Simulation summary

| Crystal | System | Theory | Remark | Result |
|---|---|---|---|---|
| free-standing Hf0.5Zr0.5O2 slab (parent phase: polar orthorhombic Pca21, orientation: (100), cation layers: 6) | polar axis c, Hf and Zr in alternate planes, 1×2 cell, bare, doped with 2 N for O and 1 O vacancy per 51 Å² cell, dopants in the outermost cation layer at the face with the lower vacuum level before doping | r2SCAN+rVV10 | not checked against measurements; the doped film is only metastable; the k-mesh can miss a band edge | ionisation energy (face with the higher vacuum level before doping) 7.40 eV; ionisation energy (face with the lower vacuum level before doping) 7.33 eV; electron affinity (face with the higher vacuum level before doping) 3.43 eV; electron affinity (face with the lower vacuum level before doping) 3.36 eV; theoretical energy gap (counting any surface states) 3.96 eV |
| a free-standing (110) film of 6 cation layers cut from tetragonal (P42/nmc) ZrO2 | indexed on a 3.6 × 3.6 × 5.2 Å cell, 2×1 cell, bare, held to its symmetry | one-shot HSE06 on r2SCAN+rVV10 orbitals and geometries | not checked against measurements; keeps its phase only while its symmetry is held; the k-mesh can miss a band edge | energy from the valence band maximum to the vacuum level (average of both surfaces) 8.74 eV; average electron affinity (EA) of the top and bottom surfaces 3.56 eV; theoretical energy gap (counting any surface states) 5.17 eV |